DFT results

crystal & theory & As-C bond distance to the departing ligand in the reactant complex [Å] & Σ(Wiberg-Mayer bond orders) to the leaving ligand & relaxed stretching force constant of the bond being broken [N/m] & total Bader charge of the departing ligand in the reactant complex [e] & De to unrelaxed fragments [kJ/mol] \\
\hline
gas-phase reaction As(nPr)Cl2 → AsCl2 + nPr & PBE0-D3(BJ) & 1.960 & 0.96 & 229 & -0.19 & 292 \\
gas-phase reaction AsMe → As + Me & PBE0-D3(BJ) & 1.961 & 1.04 & 240 & -0.27 & 280 \\